1. VRh3Ga2 [P4/mmm]: DFT-r2SCAN cell volume per atom 13.6 Å³ per atom
2. AuCrSe2 [R-3m]: DFT-HSE06 theoretical band gap 1.20 eV
3. Mg6Au10Zn [P-31m]: DFT-r2SCAN Mg–Au nearest-neighbor distance 2.71 Å, closest Au–Au contact distance 2.74 Å, Au–Zn nearest-neighbor distance 2.74 Å
4. TlPHS3 [C2/m]: DFT-r2SCAN electron density-of-states effective mass 0.58 m0, electron effective density of states (Nc) at 300 K 1.1e+19 per cm³, energy difference between the first and second conduction bands 0.24 eV, valence-band hole effective mass 1.1 m0, hole DOS mass mdh 2.4 m0, effective density of states in the valence band at 300 K 9.4e+19 per cm³